Computed values

Crystal  Space group  Method  Result
ZrCu₂Se₃  P2₁/m, #11  r2SCAN+D3(BJ)  volumetric mass density 5.879 g/cc; mean nearest-neighbour (NN) spacing 2.466 angstrom; unit cell dimension a 6.941 angstrom; cell parameter along the b axis 3.772 angstrom; length of lattice vector c 9.987 angstrom; lattice parameter β (conventional cell) 100.4 degrees
Ti12SnPb3  Imm2  r2SCAN  volumetric mass density 7.482 g/cc; mean nearest-neighbour (NN) spacing 2.822 angstrom; unit cell dimension a 5.784 angstrom; cell parameter along the b axis 9.551 angstrom; length of lattice vector c 10.56 angstrom; mean separation ⟨d⟩ between tin and its 12 closest neighbors 2.950 angstrom
La3Cu4AlIn3  R3m  PBEsol  volumetric mass density 7.230 g/cc; mean nearest-neighbour (NN) spacing 2.665 angstrom; unit cell dimension a 11.16 angstrom; length of lattice vector c 6.652 angstrom; mean separation ⟨d⟩ between aluminum and its 4 closest neighbors 2.498 angstrom; mean separation ⟨d⟩ between indium and its 4 closest neighbors 2.656 angstrom
NiMoTi₆  I4/mmm, #139  r2SCAN  volumetric mass density 5.783 g/cc; mean nearest-neighbour (NN) spacing 2.689 angstrom; mean separation ⟨d⟩ between nickel and its 8 closest neighbors 2.647 angstrom
HgMgTeSe  Pm, #6  r2SCAN  volumetric mass density 5.758 g/cc; mean nearest-neighbour (NN) spacing 2.669 angstrom; unit cell dimension a 6.264 angstrom; cell parameter along the b axis 4.475 angstrom; length of lattice vector c 8.879 angstrom; lattice parameter β (conventional cell) 90.14 degrees
Pd₆Sc₃Lu₂Y  Immm, #71  PBEsol  volumetric mass density 8.971 g/cc; mean nearest-neighbour (NN) spacing 2.865 angstrom; unit cell dimension a 4.733 angstrom; cell parameter along the b axis 6.676 angstrom; length of lattice vector c 14.20 angstrom; mean separation ⟨d⟩ between yttrium and its 8 closest neighbors 2.926 angstrom
Al₂AuPdCa₂Ge₂  Pm, #6  r2SCAN  volumetric mass density 5.699 g/cc; mean nearest-neighbour (NN) spacing 2.679 angstrom; mean separation ⟨d⟩ between palladium and its 6 closest neighbors 2.576 angstrom; mean separation ⟨d⟩ between gold and its 6 closest neighbors 2.671 angstrom
Zn₃LiCo₈Ge₄  I4/mmm, #139  r2SCAN  volumetric mass density 8.793 g/cc; mean nearest-neighbour (NN) spacing 2.420 angstrom; unit cell dimension a 5.678 angstrom; length of lattice vector c 11.31 angstrom; mean separation ⟨d⟩ between zinc and its 14 closest neighbors 2.645 angstrom; mean separation ⟨d⟩ between lithium and its 14 closest neighbors 2.649 angstrom
Ga₂InBNP₃  P1, #1  r2SCAN  volumetric mass density 4.663 g/cc; mean nearest-neighbour (NN) spacing 1.949 angstrom; unit cell dimension a 5.114 angstrom; cell parameter along the b axis 5.130 angstrom; length of lattice vector c 6.136 angstrom; average Ga nearest-neighbor distance 2.052 angstrom
Y3AuZn2Al2Ga  Amm2  r2SCAN  volumetric mass density 6.567 g/cc; mean nearest-neighbour (NN) spacing 2.786 angstrom; unit cell dimension a 4.262 angstrom; cell parameter along the b axis 12.12 angstrom; length of lattice vector c 7.033 angstrom; mean separation ⟨d⟩ between aluminum and its 12 closest neighbors 3.040 angstrom
LiBa3SrB3N6  R-3m  HSE06  volumetric mass density 4.469 g/cc; mean nearest-neighbour (NN) spacing 1.845 angstrom; unit cell dimension a 11.08 angstrom; length of lattice vector c 6.532 angstrom; mean separation ⟨d⟩ between strontium and its 6 closest neighbors 2.693 angstrom; mean separation ⟨d⟩ between barium and its 6 closest neighbors 2.837 angstrom
GaAlMgO₄  Imma, #74  r2SCAN  volumetric mass density 4.428 g/cc; mean nearest-neighbour (NN) spacing 1.935 angstrom; unit cell dimension a 5.766 angstrom; cell parameter along the b axis 5.844 angstrom; length of lattice vector c 8.234 angstrom; mean separation ⟨d⟩ between aluminum and its 6 closest neighbors 1.928 angstrom